DFT results

Crystal & System & Method & Remark & Result \\
\hline
α-cristobalite SiO$_{2}$(101) with 4.9 F atoms per nm² & ligand transfer F* + HCOOH → HCOO* + HF, which hands HCOO to a top Si atom (originally bonded to 3 O and 1 F), 1.63 nm² cell & transition-state theory on r²SCAN+rVV10 & this method missed its lab check on barriers; the products lie above the transition state & log10 of the rate of crossing the barrier in s⁻¹ (from the gas at 1 Torr, per free site, 150 °C) -3.9; log10 of the rate of crossing the barrier in s⁻¹ (from the gas at 1 Torr, per free site, 250 °C) -3.1; log10 of the rate of crossing the barrier in s⁻¹ (from the gas at 1 Torr, per free site, 350 °C) -2.4; log10 of the rate constant of crossing the barrier in s⁻¹ (from the adsorbed state, 150 °C) 2.0; log10 of the rate constant of crossing the barrier in s⁻¹ (from the adsorbed state, 250 °C) 3.7; log10 of the rate constant of crossing the barrier in s⁻¹ (from the adsorbed state, 350 °C) 4.9 \\
otherwise H-covered Si(001)-2×1 & reaction SiF4(g) → SiF3* + F* (dissociative adsorption) at neighbouring atoms of two dimers in one row (bare Si and bare Si), 2.36 nm² cell & transition-state theory on rev-vdW-DF2//r²SCAN+rVV10 & r2SCAN+rVV10 missed its lab check on barriers & log10 of the rate of crossing the barrier in s⁻¹ (from the gas at 1 Torr, per free site, 400 °C) 1.7; log10 of the rate of crossing the barrier in s⁻¹ (from the gas at 1 Torr, per free site, 600 °C) 2.0; log10 of the rate of crossing the barrier in s⁻¹ (from the gas at 1 Torr, per free site, 800 °C) 2.1; log10 of the rate of crossing the barrier in s⁻¹ (from the gas at 1 Torr, per free site, 1000 °C) 2.3; log10 of the rate constant of crossing the barrier in s⁻¹ (from the adsorbed state, 400 °C) 10.2 \\
β-Si3N4(0001) with 6.0 F and 6.0 NH per nm² & ligand transfer F* + HBr → Br* + HF, which hands Br to a top Si atom (originally bonded to 3 N and 1 F), 1.50 nm² cell & transition-state theory on HSE06-D3(BJ)//r²SCAN+rVV10 & r2SCAN+rVV10 missed its lab check on barriers & log10 of the rate of crossing the barrier in s⁻¹ (from the gas at 1 Torr, per free site, 150 °C) -20.5; log10 of the rate of crossing the barrier in s⁻¹ (from the gas at 1 Torr, per free site, 250 °C) -16.1; log10 of the rate of crossing the barrier in s⁻¹ (from the gas at 1 Torr, per free site, 350 °C) -13.1; log10 of the rate constant of crossing the barrier in s⁻¹ (from the adsorbed state, 150 °C) -14.2; log10 of the rate constant of crossing the barrier in s⁻¹ (from the adsorbed state, 250 °C) -9.4; log10 of the rate constant of crossing the barrier in s⁻¹ (from the adsorbed state, 350 °C) -6.0 \\
clean (001) surface of GaAs in the c(4×4)β structure & reaction CCl4(g) → CCl3* + Cl* (dissociative adsorption) at the two atoms of one dimer (bare As and bare As), the dimer is the middle one of its block, 1.28 nm² cell & transition-state theory on rev-vdW-DF2//r²SCAN+rVV10 & r2SCAN+rVV10 missed its lab check on barriers; its electronic state is in doubt; the path was followed in a higher electronic state; the saddle may be that of another motion & log10 of the rate of crossing the barrier in s⁻¹ (from the gas at 1 Torr, per free site, 400 °C) -2.7; log10 of the rate of crossing the barrier in s⁻¹ (from the gas at 1 Torr, per free site, 550 °C) -1.5; log10 of the rate of crossing the barrier in s⁻¹ (from the gas at 1 Torr, per free site, 700 °C) -0.8; log10 of the rate constant of crossing the barrier in s⁻¹ (from the adsorbed state, 400 °C) 5.3; log10 of the rate constant of crossing the barrier in s⁻¹ (from the adsorbed state, 550 °C) 6.8; log10 of the rate constant of crossing the barrier in s⁻¹ (from the adsorbed state, 700 °C) 7.8 \\
H-terminated Ge(100)-(2×1) (one H per dimer atom) & etch step (*Ge)2(*GeH)GeCl + HCl(g) → (*Ge)2GeCl2 + *GeH2 (HCl breaking the Ge-Ge dimer bond), 1.28 nm² cell & transition-state theory on RPBE//r²SCAN+rVV10 & r2SCAN+rVV10 missed its lab check on barriers & log10 of the rate of crossing the barrier in s⁻¹ (from the gas at 1 Torr, per free site, 25 °C) -24.6; log10 of the rate of crossing the barrier in s⁻¹ (from the gas at 1 Torr, per free site, 250 °C) -12.7; log10 of the rate of crossing the barrier in s⁻¹ (from the gas at 1 Torr, per free site, 600 °C) -6.2 \\
otherwise adsorbate-free InN(10-10) surface & reaction H2(g) + CH3* → H* + CH4(g) (exchange with a surface group; the molecule's H atom bonds to the surface group's C atom, and the rest of the molecule stays on the surface) at a surface In atom, a neighbouring N bears H, 1.61 nm² cell & transition-state theory on RPBE//r²SCAN+rVV10 & not checked against measurements & log10 of the rate of crossing the barrier in s⁻¹ (from the gas at 1 Torr, per free site, 400 °C) -6.1; log10 of the rate of crossing the barrier in s⁻¹ (from the gas at 1 Torr, per free site, 550 °C) -4.4; log10 of the rate of crossing the barrier in s⁻¹ (from the gas at 1 Torr, per free site, 700 °C) -3.2 \\
F-terminated α-Al$_{2}$O$_{3}$(0001) (10.2 F/nm²) & ligand transfer F* + SiHCl(CH3)2 → H* + SiFCl(CH3)2, which hands H to a top Al atom (originally bonded to 2 O and 2 F), 1.37 nm² cell & transition-state theory on rev-vdW-DF2//r²SCAN+rVV10 & r2SCAN+rVV10 missed its lab check on barriers; the starting site has a lower form & log10 of the rate of crossing the barrier in s⁻¹ (from the gas at 1 Torr, per free site, 150 °C) -4.6; log10 of the rate of crossing the barrier in s⁻¹ (from the gas at 1 Torr, per free site, 250 °C) -3.7; log10 of the rate of crossing the barrier in s⁻¹ (from the gas at 1 Torr, per free site, 350 °C) -3.0; log10 of the rate constant of crossing the barrier in s⁻¹ (from the adsorbed state, 150 °C) 3.3; log10 of the rate constant of crossing the barrier in s⁻¹ (from the adsorbed state, 250 °C) 4.9; log10 of the rate constant of crossing the barrier in s⁻¹ (from the adsorbed state, 350 °C) 5.9 \\
CaF$_{2}$(111) & ligand transfer F* + SiHCl(CH3)2 → Cl* + SiHF(CH3)2, which hands Cl to a top Ca atom (originally bonded to 7 F), 1.52 nm² cell & transition-state theory on HSE06-D3(BJ)//r²SCAN+rVV10 & r2SCAN+rVV10 missed its lab check on barriers; a barrierless path may exist; a lower path may exist & log10 of the rate of crossing the barrier in s⁻¹ (from the gas at 1 Torr, per free site, 150 °C) -1.0; log10 of the rate of crossing the barrier in s⁻¹ (from the gas at 1 Torr, per free site, 250 °C) -0.7; log10 of the rate of crossing the barrier in s⁻¹ (from the gas at 1 Torr, per free site, 350 °C) -0.5; log10 of the rate constant of crossing the barrier in s⁻¹ (from the adsorbed state, 150 °C) 4.7; log10 of the rate constant of crossing the barrier in s⁻¹ (from the adsorbed state, 250 °C) 6.0; log10 of the rate constant of crossing the barrier in s⁻¹ (from the adsorbed state, 350 °C) 6.9 \\
Si0.5Ge0.5(100)-(2×1), with one Cl on each dimer atom & etch step (*Ge)(*Si)GeCl2 + H(g) → (*Ge)GeHCl2 + *Si• (H• breaking the Ge-Si back bond, from the Ge side; once the site has reacted with 1 Cl2), at a site with one Ge that starts bonded to Cl at 2.18, Cl at 2.27, Si at 2.44 and Ge at 2.52 Å, whose 2.44 Å bond breaks, 1.22 nm² cell & transition-state theory on HSE06-D3(BJ)//r²SCAN+rVV10 & this method missed its lab check on barriers; a lower path may exist; for an etchant aimed at that atom, though a free one may go elsewhere; includes the strain of a crowded layer; one random arrangement of the alloy; semilocal DFT tends to lower or remove radicals' barriers & log10 of the rate of crossing the barrier in s⁻¹ (from the gas at 1 Torr, per free site, 25 °C) 3.3; log10 of the rate of crossing the barrier in s⁻¹ (from the gas at 1 Torr, per free site, 250 °C) 4.2; log10 of the rate of crossing the barrier in s⁻¹ (from the gas at 1 Torr, per free site, 600 °C) 4.8 \\
clean monoclinic ZrO$_{2}$(001) surface & etch step CF3I(g) → CF3 (on 1 O and 1 Zr) + I (on 2 Zr), with the surface's O-Zr formed (CF3I breaking its C-I bond), 1.07 nm² cell & transition-state theory on ωB97M-V//r²SCAN+rVV10 & not checked against measurements; the surface is metastable, as it has a lower form & log10 of the rate of crossing the barrier in s⁻¹ (from the gas at 1 Torr, per free site, 25 °C) -22.0; log10 of the rate of crossing the barrier in s⁻¹ (from the gas at 1 Torr, per free site, 250 °C) -12.1; log10 of the rate of crossing the barrier in s⁻¹ (from the gas at 1 Torr, per free site, 600 °C) -6.7; log10 of the rate constant of crossing the barrier in s⁻¹ (from the adsorbed state, 25 °C) -21.5; log10 of the rate constant of crossing the barrier in s⁻¹ (from the adsorbed state, 250 °C) -6.9; log10 of the rate constant of crossing the barrier in s⁻¹ (from the adsorbed state, 600 °C) 0.8 \\
bare AlN (10-10) surface & reaction NH2N(CH3)2(g) → NH2* + N(CH3)2* (dissociative adsorption; NH2 goes to the N atom and N(CH3)2 to the Al atom) at two top atoms that face each other across a trough (bare Al and bare N), 1.23 nm² cell & transition-state theory on r²SCAN+rVV10 & this method missed its lab check on barriers & log10 of the rate of crossing the barrier in s⁻¹ (from the gas at 1 Torr, per free site, 1100 °C) 2.4; log10 of the rate of crossing the barrier in s⁻¹ (from the gas at 1 Torr, per free site, 1350 °C) 2.4; log10 of the rate of crossing the barrier in s⁻¹ (from the gas at 1 Torr, per free site, 1600 °C) 2.4; log10 of the rate constant of crossing the barrier in s⁻¹ (from the adsorbed state, 1100 °C) 5.6; log10 of the rate constant of crossing the barrier in s⁻¹ (from the adsorbed state, 1350 °C) 7.1; log10 of the rate constant of crossing the barrier in s⁻¹ (from the adsorbed state, 1600 °C) 8.2 \\